Calculated properties

At the HSE06 level, a single arsenic vacancy near the interface of fully strained In₀.₅Al₀.₅As on (001)-oriented In₀.₅Ga₀.₅As (2.2 Å from interface 1 on the In₀.₅Al₀.₅As side, at a site with 2 Al and 2 In nearest neighbours) (remark: one site in one model; one charge is only metastable; the defect moves or rebonds away from this site; not converged with the cell's size; this method missed its lab check) shows a trap energy ET − EV for the -1/-3 transition, with respect to the In₀.₅Ga₀.₅As valence band of 1.19 eV, a depth of the (-1/-3) level below the In₀.₅Ga₀.₅As conduction band minimum of -0.68 eV, a trap energy ET − EV for the -1/-3 transition, with respect to the In₀.₅Al₀.₅As valence band of 1.41 eV and a depth of the (-1/-3) level below the In₀.₅Al₀.₅As conduction band minimum of -0.08 eV.

According to HSE06, a near-interface V_Ga at the Al₂O₃/In₀.₅Ga₀.₅As(001) interface, As-terminated (2.4 Å deep in In₀.₅Ga₀.₅As, measured from interface 1 (upper As-terminated (001) face of In₀.₅Ga₀.₅As against Al₂O₃), 4 As neighbours) (remark: one site in one model; the defect moves or rebonds away from this site; includes a wider rearrangement of the stack; not converged with the cell's size; this method missed its lab check) has a trap energy ET − EV for the +1/-1 transition, with respect to the In₀.₅Ga₀.₅As valence band of 0.04 eV, a depth of the (+1/-1) level below the In₀.₅Ga₀.₅As conduction band minimum of 0.48 eV, an ε(+1/-1) − E_VBM, a-Al₂O₃ of 4.11 eV and a trap level (+1/-1) below EC of a-Al₂O₃ of 1.33 eV.

At the TASK level, V_Ga near the interface of pseudomorphic In₀.₅Ga₀.₅As on InP(001) (8.1 Å into the In₀.₅Ga₀.₅As from interface 1, site bonded to 4 As) (remark: one site in one model; a metastable level in HSE06; a broken-symmetry spin state; the same calculation in HSE06 missed its lab check) shows a trap energy ET − EV for the -1/-2 transition, with respect to the In₀.₅Ga₀.₅As valence band of 0.15 eV.